Crystal	Space group	System	Method	Result
Au1 Nb3	Pm-3n, No. 223	(111) biaxial strain, ε = +1.5%	r2SCAN	density of states within about 0.2 eV of the Fermi level 1.411 states/eV per atom; energy relative to the unstrained cell 4.152 meV/atom; mean in-plane stress, positive in tension 2.905 GPa
Al3 Co2 Cu1	P4/mmm, No. 123	-	r2SCAN+rVV10	density of states within about 0.2 eV of the Fermi level 0.367 states/eV per atom